DFT results

We ran HSE06 on the (110) surface of Ni2CuAl3 in P4/mmm (4.1 Å film) (remark: doubtful: it includes the strain energy of another functional's geometry) and found that its surface energy is 1.54 J/m2.

When the (110) surface of Hf2TiNi in P4/mmm (4.4 Å film) is calculated with LDA (remark: doubtful: it includes the strain energy of another functional's geometry), the surface energy is 2.01 J/m2.

We ran r²SCAN+rVV10 on the (100) surface of LaPdCuSn2 in P4/nmm (9.0 Å film) and found that its surface energy is 1.25 J/m2.

When the (10-10) surface of Cd2ZnS3 in P63mc (10.4 Å film) is calculated with r2SCAN, the surface energy is 0.38 J/m2.

We ran BEEF-vdW on the (010) surface of MgAu3Zn4 in C2/m (3.6 Å film) (remark: doubtful: it includes the strain energy of another functional's geometry) and found that its surface energy is 0.88 J/m2.

We ran r2SCAN on the (110) Ag₃Pd₅ surface in Fmmm (4.5 Å film) and found that its surface energy is 1.29 J/m2.

When the (110) Ga₄IrFeY₂ surface in Amm2 (8.9 Å film) is calculated with PBEsol (remark: not the ground state), the surface energy is 1.80 J/m2.

When the (010) VNbO₅ surface in P2₁/m (7.4 Å film) is calculated with r²SCAN+D3(BJ), the surface energy is 0.75 J/m2.